Calculated properties

Lu₂CoAl₃ (P6₃/mmc), (101̄1) facet, a half layer of Lu termination above 2 Al; DFT-r2SCAN; E_vac − E_F 4.0 eV
alpha-AgI₃O₈, interstitial silver (Agᵢ); DD-RSH-CAM; (+/-) transition level above the valence band 3.37 eV; (+/-) transition level below the conduction band 1.89 eV
forsterite (magnesium orthosilicate) (Pnma), interstitial silicon (Siᵢ); DFT-HSE06 (remark: further charges may be stable); (4+/2+) transition level above the valence band 3.04 eV; (4+/2+) transition level below the conduction band 3.66 eV; (2+/+) double donor level above the valence band 4.84 eV; (2+/+) double donor level below the conduction band 1.86 eV; (+/0) donor level above the valence band 4.96 eV; donor ionization energy (+/0) 1.73 eV
AgAl₀.₉In₀.₁O₂ (R3̄m), disordered solid solution; DFT-r2SCAN; cell volume per atom 11 Å³ per atom
Fe₁.₂₅V₀.₇₅O₃ (R3̄c), disordered solid solution; r²SCAN+U; cell volume per atom 10 Å³ per atom
1:2 ordered perovskite barium magnesium tantalate, substitutional fluorine on the oxygen site (FO), most favourable growth environment for this defect, position 6i, (x, y, z) = (0.17, 0.83, 0.68); r²SCAN with HSE06 band edges (remark: further charges may be stable); charge-state +1 formation energy (E_F at the VB maximum) -3.43 eV; charge-state 0 formation energy (E_F at the VB maximum) 0.93 eV
Sr₆Mg₂N (Fm3̄m), (111) facet, Mg termination above 3 Sr; DFT-r2SCAN; surface relaxation Δz of the outer Mg atoms (relative to the slab center, outward positive) -0.28 Å
K3OCl (Pnma), (100) surface, ending in 2 K over Cl, from the bulk band edges; r²SCAN+rVV10 (remark: The ionisation energy lies outside the usual range, so it may be wrong); electron affinity 0.0 eV